DFT results

## CrMnV2 in Fm-3m
GGA-PBEsol results
mean atomic volume: 12 Å³ per atom

## Co3Mn2Si in P63/mmc, constrained to the Ti2Co3Si lattice
r²SCAN results
calculated Eg: 0.0 eV

## C4H4N8 in P21/c, at 2 GPa
HISS results
me*: 1.35 m_e

## FeMnS3 in P21/m
HSE results
total magnetic moment per atom: 1.0 μB per atom